Simulation summary

Compound	Space group	Case	Method	Long-wave refractive index by independent particles on HSE06's bands	Long-wave birefringence by independent particles on HSE06's bands
Ga2AlTe3	C2/m	wavelength: 405	HSE06 with independent particles, at long wavelengths	2.81	0.113